DFT results

Formula; Space group; Case; Theory; Density of states within about 0.4 eV of the Fermi level [states/eV per atom]
TiSe; P-6m2, #187; I atom occupying a Se lattice site (I_Se), 1 out of 18; HISS; 0.203